BEEF-vdW on rescaled rev-vdW-DF2 geometries gives substitutional Zr at the Co site 0.9 Å below the Co/Si-terminated CoSi(100) surface (Zr relaxes off the site) (remark: the same calculation in rev-vdW-DF2 missed its lab check on pure metals; the clean slab may be magnetic; run without spin, though it may be magnetic; a host atom moved far off its site) an E_f(Zr_Co) vs. solid Zr and FM bulk Co of -0.02 eV.
r²SCAN+rVV10 gives antipolar orthorhombic (Pbca) ZrO2 with N on 3.12% of the anion sites and F on 3.12% of the anion sites (stress-free, Zr32O60N2F2 cell) a CN_eff(F) of 3.0 and a mean interatomic distance from F to its bonded neighbors of 2.262 Å.
hybrid DFT (HSE06) gives an O vacancy near the interface of Al2O3 on In-terminated InP(001) (5.8 Å into the amorphous Al2O3 from interface 1, the upper cation-terminated (001) face of InP against Al2O3, at a site bonded to 3 Al) (remark: one site in one model; one charge is only metastable; a nearby site is lower; a lower state of another sort isn't counted; not converged with the cell's size; a lower structure may be missing; this method missed its lab check) a thermodynamic charge transition level ε(+2/+1) referenced to the InP valence band maximum of 2.48 eV, a (+2/+1) charge transition level below the CBM of InP of -1.16 eV, a thermodynamic transition level ε(+2/+1) relative to the valence band maximum of amorphous Al2O3 of 3.93 eV, a trap level (+2/+1) below EC of a-Al2O3 of 1.51 eV, a thermodynamic charge transition level ε(+2/0) referenced to the InP valence band maximum of 2.19 eV and a (+2/0) charge transition level below the CBM of InP of -0.87 eV.
LAK on r²SCAN geometries gives a Zn atom (bonded to 4 O; 2.86 Å from the defect) at an O vacancy holding one H (charge +1; as H on metal; the missing O was bonded to 1 In, 2 Ga and 1 Zn; nearest metals Ga at 1.8 Å, In at 2.3 Å, Ga at 2.8 Å, Zn at 2.9 Å and Zn at 3.2 Å) in a-In–Ga–Zn–O with cation ratio In:Ga:Zn = 1:4:1 (remark: such values missed their lab check; a learned potential made the glass) a QCC C_Q for Zn-67 of 24.3 MHz.